Calculated properties

PBE+U run on Mg1 O9 Pb3 V2 [Cm] finished: net spin moment = 0.00 Bohr magnetons per atom
PET-OMat-S (machine-learned potential) run on N6 Nb4 Ta1 Zr1 [C2/m], -1% biaxial strain parallel to (100) finished: mean atomic volume = 11.1 A^3/atom
DFT (LDA) run on N2 Sn1 Zn1 [P-6m2] finished: Fermi-surface average of vF = 2.884 10⁵ m/s
SevenNet-l3i5 (machine-learned potential) run on Nb2 S5 [I4/mmm] (remark: doubtful: it relaxed to a cell whose proportions differ from the given one's by over 8%) finished: single-crystal elastic constant C44 = 7.94 GPa